Formula & Case & Functional & Remark & Result \\
\hline
an isolated pair of neutral H and Y atoms & lowest electronic state found, head-on collision, by centre-of-mass energy & scalar-relativistic CCSD(T) & not checked against measurements & minimum internuclear distance at a collision energy of 1000 eV 0.1792 angstrom; minimum internuclear distance at a collision energy of 3000 eV 0.0947 angstrom \\
bare TiSi2 (001) substrate (C54 phase) & surface Ti atom (bonded to 7 Si, and to C of the adsorbate; level with the adsorbate-free surface's top heavy atom) beside intact adsorbed SiMe3(NHSiMe3), areal coverage of 0.64 per square nanometer & PBEsol ΔSCF on r²SCAN+rVV10 geometries & its lab check passed, but had no case like this; the thin slab distorts; the surface is metastable, as it has a lower form; a bond of the surface opens & E_B(Ti 2p3/2) − E_B(substrate Ti 2p3/2) 0.53 eV \\
bond scission of adsorbed CH3CHCH2 that gives CH2CHCH2* and H* on molybdenum (111) & - & optB88-vdW//rev-vdW-DF2 & the same calculation in rev-vdW-DF2 missed its lab check & energy barrier for the surface reaction from the adsorbed initial state 0.33 eV; E_TS − E(gas-phase reactant) -1.13 eV \\
vacancy-compensated Mg-doped Hf0.5Zr0.5O2 (monoclinic, P21/c) with 6.25% Mg on cation sites and 3.12% vacancies on O sites & unstressed, disorder represented by a single Hf15Zr15Mg2O62 quasirandom cell & LDA & not checked against measurements & total energy relative to the ferroelectric orthorhombic phase (Pca21) -42.9 meV per formula unit \\
ZB GaAs & interstitial Zn atom (Zn_i), defect charge +2, concentration 1e20 cm⁻³, carrier-phonon scattering not included & PBEsol (partly with r²SCAN force constants) + T-matrix and Boltzmann transport & the same calculation in r2SCAN missed its lab check on dopants that give free carriers; the defect's scattering is probably a little low & κ_L (300 K, massless defect, IFC perturbation only) 24.3 W m⁻¹ K⁻¹ \\
InGaZnO4 (amorphous) & In atom (bonded to 5 O; 2.48 Å from the defect) at interstitial H (charge +1; as a hydroxyl; nearest metals Zn at 2.3 Å, In at 2.5 Å, In at 2.6 Å, Ga at 2.8 Å and Zn at 3.0 Å) & r²SCAN & such values missed their lab check, which had only other elements; a learned potential made the glass & ¹¹⁵In quadrupolar coupling constant C_Q 276 MHz; electric field gradient asymmetry parameter 0.20 \\
a-InGaZnO (In:Ga:Zn = 3:1:2) & O atom (bonded to 1 In and 3 Zn; 3.25 Å from the defect) at interstitial H (charge -1; as a hydroxyl; nearest metals Ga at 2.3 Å, In at 2.7 Å, In at 2.7 Å, Zn at 3.1 Å and In at 3.2 Å) & r²SCAN & such values missed their lab check; a learned potential made the glass; metals trap two of the electrons, and in HSE06 such forms are almost never as stable as charge +1; includes a lasting rearrangement of the glass & ¹⁷O quadrupolar coupling constant C_Q 2.69 MHz; electric field gradient asymmetry parameter 0.31 \\
gas-phase dissociative electron attachment e⁻ + SiMe2(NHSiMe3) → SiMe2 + NHSiMe3⁻ & - & PBE0-D3(BJ)//ωB97X-D3(BJ) & not checked against measurements & 0 K thermochemical limit for the reaction 2.17 eV \\
In-Zn-O in the amorphous phase (In:Zn at. ratio 1:5) & O atom (bonded to 1 In and 3 Zn at 1.94 to 2.17 Å) (the higher in coupling of 2 such), quenched sample no. 1, free of defects & HSE06 on r²SCAN geometries & such values missed their lab check; a learned potential made the glass & ¹⁷O quadrupolar coupling constant C_Q 2.78 MHz \\
clean anatase TiO2(101) surface & ordered monolayer of the amine C4H11N (R-NH2 → RNH2*, R = butyl), 2.58 molecules/nm², 1 per cell & rev-vdW-DF2 & this kind of calculation missed its lab check; such tilts were far too large & inclination of the molecular tails to the surface normal 73 deg \\
rutile SnO2 with 1.6 substitutions per nm² (2 Cl for one O) on its originally clean (110) facet & reaction O(surface) + 2 HCl(g) → 2 Cl(surface) + H2O(g), simulation cell with a 1.29 nm² cross-section parallel to the surface & (RPA+rSE)@PBEsol//r²SCAN+rVV10 & not checked against measurements; sensitive to the slab's thickness & average ΔE of reaction over the coverage range from zero to the present coverage -1.92 eV \\
amorphous HfO2 with 6.7 OH per 100 Å² of surface & reaction SiMe2(NMe2)2 → SiMe2(NMe2)* + NMe2* (SiMe2(NMe2)2 = bis(dimethylamino)dimethylsilane), cell footprint 1.19 nm² & r²SCAN+rVV10 & this method missed its lab check on barriers; one patch of a glass that a learned potential made & activation barrier from the adsorbed state 1.36 eV; energy of the transition state with respect to the separated reactants 0.13 eV \\
amorphous In-Ga-Zn oxide (In:Ga:Zn = 1:3:2) & O atom (bonded to 3 Ga and 1 Zn; 2.55 Å from the defect) at an O vacancy (charge +2; the missing O was bonded to 3 Ga; nearest metals Ga at 2.3 Å, Ga at 2.6 Å, Ga at 2.8 Å, Ga at 2.8 Å and Zn at 2.9 Å) & HSE06 on r²SCAN geometries & such values missed their lab check; a learned potential made the glass & ¹⁷O quadrupolar coupling constant C_Q 2.39 MHz \\
polar orthorhombic (Pca21) HfO2 with Ce on 12.5% of the cation sites & (111) film at +2% biaxial strain, one quasi-random Hf28Ce4O64 cell, single domain, axis 1 the long one and 3 along the polarization as counted from fluorite & LDA & not checked against measurements & d33,f along the film normal -0.52 pm/V \\
unimolecular decomposition of CHF2Br(g) to CHFBr(g) and F(g) & - & ωB97M-V//ωB97X-D3(BJ) & not checked against measurements & BDE(0 K) 5.06 eV \\
aqueous [TiBr(OH)3(H2O)2] & distorted octahedral, singlet & ωB97M-V/SMD//B3LYP-D4 with no outer waters & - & IAO charge on Ti 1.41 e; partial charge of the coordinated bromine atom in the intrinsic atomic orbital basis -0.65 e; mean IAO partial charge on the OH ligands -0.35 e; IAO group charge averaged over the water ligands 0.14 e; IAO charge on the most positive H 0.435 e \\
a free-standing (110) film of 6 cation layers cut from tetragonal (P42/nmc) Hf0.5Zr0.5O2 & indexed on a 3.6 × 3.6 × 5.2 Å cell, Hf and Zr in alternate planes, at +3% biaxial strain, bare, held to its symmetry & r²SCAN+rVV10 & this method missed its lab check; keeps its phase only while its symmetry is held & cation interlayer relaxation Δd_1,2 vs. bulk (counted from the surface inward, top and bottom averaged) 1.9 %; cation interlayer relaxation Δd_2,3 vs. bulk (counted from the surface inward, top and bottom averaged) 1.2 %; cation interlayer relaxation Δd_3,4 vs. bulk (counted from the surface inward, top and bottom averaged) 0.6 % \\
the reaction Ir(CO)* → Ir* + CO* on Si-terminated IrSi(011) (axes b < a < c) & - & RPBE//rev-vdW-DF2 & this method puts whole depositions too far uphill & reaction energy relative to isolated adsorbed species, without coadsorbate interactions 1.11 eV \\
hydrogen transfer from adsorbed Ta(NH3)Br3 to the N-terminated ε-TaN(10-11) surface to form adsorbed Ta(NH2)Br3 & - & RPBE//rev-vdW-DF2 & this method puts whole depositions too far uphill & reaction energy relative to isolated adsorbed species, without coadsorbate interactions -0.96 eV \\
gas-phase reaction Fe(PF3)4 → Fe(PF3)3 + PF3 & - & a collision-limit estimate on PBE0-D3(BJ) & not checked against measurements & log10 of the upper-bound first-order rate constant (s⁻¹) in the high-pressure limit at 200 °C 3.0; log10 of the upper-bound first-order rate constant (s⁻¹) in the high-pressure limit at 300 °C 5.8; log10 of the upper-bound first-order rate constant (s⁻¹) in the high-pressure limit at 400 °C 7.8 \\
a-Si3N4 with an areal density of 4.3 per nm² for NH2 and 4.3 per nm² for NH & reaction N-H* + MoCl5 → N-MoCl4* + HCl at a full inhibitor layer of hexafluoroacetylacetone (enol) (bound by Hhfac + NH2* → C5HO2F6* + NH3; 1.7 per nm²), cell footprint 1.16 nm² & optB88-vdW//r²SCAN+rVV10 & not checked against measurements; its edge-sharing tetrahedra may be unusually reactive; one patch of a glass that a learned potential made; the slab has a lower form & energy of the transition state with respect to the separated reactants 0.63 eV; activation barrier from the adsorbed state 1.43 eV; increase in TS energy caused by the inhibitor, relative to the uninhibited surface, each at its best site 1.65 eV; reaction energy from the separated reactants to the adsorbed products 0.26 eV; E(separated products) − E(separated reactants) 0.06 eV \\
Ge(111) with a single hydrogen atom chemisorbed on each first-layer germanium atom & etch step (*Ge)3GeH + HF(g) → (*Ge)3GeF + H2(g) (HF replacing H), computational cell spanning 1.25 nm² in the surface plane & transition-state theory on r²SCAN+rVV10 & this method missed its lab check on barriers & log base 10 of the number of barrier crossings per second per open site from the gas at 25 °C and 1 Torr -15.9; log base 10 of the number of barrier crossings per second per open site from the gas at 250 °C and 1 Torr -7.5; log base 10 of the number of barrier crossings per second per open site from the gas at 600 °C and 1 Torr -2.9; log10 of the forward rate constant (s⁻¹) at 25 °C, starting from the adsorbed reactant -9.6 \\
second intermediate in the aqueous cleavage of the Si-O bond of Si(OSiH3)(OH)2-OSiH3 (a cluster model of SiO2) by HF with H3PO4 & 3 further explicit waters, etchant at 1 mol/L, its parts already together, associative path; at this point: adduct & B3LYP-D4/C-PCM & - & silicon–oxygen separation along the bond to the leaving group 1.887 angstrom; d(Si–F) of the new bond 1.700 angstrom; angle between the newly formed bond and the leaving-group bond 178 deg \\
AlClI2 adsorbed on Al/Rh-terminated RhAl(110) & - & optB88-vdW//rev-vdW-DF2 & the same calculation in rev-vdW-DF2 missed its lab check on binding energies; a pose with a barely broken bond is lower; some starts fell apart, so it may be short-lived & adsorption Gibbs free energy ΔG_ads(T, p) at T = 200 °C and p = 10 Pa, harmonic approximation -1.19 eV; adsorption Gibbs free energy ΔG_ads(T, p) at T = 300 °C and p = 10 Pa, harmonic approximation -0.92 eV; adsorption Gibbs free energy ΔG_ads(T, p) at T = 400 °C and p = 10 Pa, harmonic approximation -0.66 eV \\
a-SiO2 (1 OH per 6 Si, Si36O75H6 supercell) & one Ne atom, lowest-energy interstitial site of one cell, centre 3.27 Å from the nearest pristine host atom, shortest contact with the host Ne···O 3.27 Å & PBE0-D3(BJ) on r²SCAN+rVV10 geometries & not checked against measurements; the glass is a bond-switching model & incorporation energy E_inc (free-gas reference, negative means bound) -0.11 eV \\
gaseous LaCp3(NMe3) & - & PBE0-D3(BJ) & - & permanent dipole moment 4.28 D; HOMO energy, E_HOMO -5.65 eV; calculated H-L gap 5.22 eV; ZPE 981.2 kJ mol⁻¹; S⦵(298 K) 616 J/(mol K); harmonic frequency of the strongest IR band 777 cm^-1 \\
S loss from COS⁺ to give CO⁺ in the gas phase & - & ωB97M-V//ωB97X-D3(BJ) & not checked against measurements; unsure, as CCSD(T) disagrees & dissociation energy (T = 0 K) 6.34 eV \\
elementary step C2H5* → CH3* + CH2* over (Ni,Si)-terminated NiSi(010) indexed with b < a < c & - & harmonic transition-state theory on RPBE//rev-vdW-DF2 & - & log10(k_f/s⁻¹) at 200 °C -10.5; log10(k_f/s⁻¹) at 300 °C -6.5; log10(k_f/s⁻¹) at 400 °C -3.6; log₁₀(k_−1/s⁻¹), reverse step, per site with θ = 1 for each reacting adsorbate, T = 300 °C -9.2 \\
single hafnium solute atom on a substitutional site 1.8 Å below the (100) surface of iridium & - & rev-vdW-DF2 & the real surface reconstructs, unlike this one & z(Hf) − z(top atoms of clean surface) -1.76 angstrom; shift of Hf from its lattice site 0.06 angstrom; shortest Hf–Ir distance 2.66 angstrom; Bader charge on Hf 1.65 e; largest atomic displacement in the host lattice 0.06 angstrom \\
an extra O atom in amorphous Ta50Si20N30 & in one cell, at the highest saddle of the easiest endless path, with nearby atoms Ta 2.02, Ta 2.17, Ta 2.27 Å away, without zero-point energy & RPBE on rescaled r²SCAN geometries & not checked against measurements; the glass itself settled at a site, which makes this unsure; for H in metallic glasses such barriers are mostly above the measured ones; a learned potential made the glass & activation energy of the diffusion coefficient 1.67 eV \\
adsorbed H atom on CH3-precovered Ru(0001), CH3 precoverage 6.9 × 10¹⁴ cm⁻² & 1.02 nm² of surface per periodic cell & optB88-vdW//rev-vdW-DF2 & the same calculation in rev-vdW-DF2 missed its lab check on clean surfaces & formation energy relative to H2(g) -0.31 eV; shift in adsorption energy vs. the clean surface (positive if weaker) 0.24 eV \\
Si-I & Zn–F complex (Zn_Si–F_i), charge +1, C1 symmetry, local vibrational mode: the only one, mainly a stretch of Si-F & r²SCAN & - & kinetic energy distribution (KED) fraction for the F atom in the defect 0.64; kinetic energy distribution (KED) fraction for one silicon atom 1.64 Å from the defect's fluorine 0.36; tilt of the defect F atom's oscillation direction away from ⟨111⟩ 5 deg \\